First-principles data

At the HSE06 level, a Si vacancy near the interface of SiO2 on Si(001) (model 3) (0.6 Å into the Si from interface 2, at a site bonded to 2 O + 2 Si) (remark: one site in one model; shallow levels aren't counted; includes a wider rearrangement of the stack) shows a stable defect charge at EF − EV = 0, with EV that of Si of 1 e and a q at EF = E_CBM of Si of 0.00 e.
At the HISS level, a Si dangling bond (backed by two Si and one O) near the interface of HfSiO4 on Si(001) (0.6 Å into the Si from interface 2, the lower (001) face of Si against HfSiO4) (remark: one site in one model; shallow levels aren't counted) shows a stable defect charge at EF − EV = 0, with EV that of Si of 1 e and a q at EF = E_CBM of Si of 0.00 e.